DFT results

When Pd7SeTe8 [Cm, monoclinic] (pair in the far arrangement) is calculated with r²SCAN+SOC (remark: doubtful: it includes the strain energy of another functional's geometry), the energy of the pair relative to the two isolated defects is 0.018 eV.
When Na6Ca3Ge3Se2Br16 [P1, triclinic] (middle impurity pair) is calculated with r2SCAN, the energy of the pair relative to the two isolated defects is -1.093 eV.
We ran EAM (force field) on Ta7PbW8 [C2/m] (far pair) and found that its energy of the pair relative to the two isolated defects is -0.102 eV.
When Bi2CN17 [P1, triclinic] (pair in the far arrangement) is calculated with LDA (remark: doubtful: it includes the strain energy of another functional's geometry), the energy of the pair relative to the two isolated defects is -0.020 eV.
When Sr2In4O7N [P1, triclinic] (dopants on nearby sites) is calculated with PET-OMat-S+D3(BJ) (machine-learned potential), the energy of the pair relative to the two isolated defects is -0.285 eV.
We ran r²SCAN+rVV10 on Mn3Al9Ga [C2/m] (middle pair) (remark: doubtful: it includes the strain energy of another functional's geometry) and found that its energy of the pair relative to the two isolated defects is -0.002 eV.
When Ru4Al7Sb [P-1, triclinic] (dopants on nearby sites) is calculated with r2SCAN (remark: doubtful: the cells may differ in a second way, such as a distortion that only some of them made, so their differences needn't come from the stated change), the energy of the pair relative to the two isolated defects is -0.282 eV.
We ran r2SCAN on Cs3Y3Zn3BiSe8 [Cm] (middle pair) (remark: doubtful) and found that its energy of the pair relative to the two isolated defects is -0.272 eV.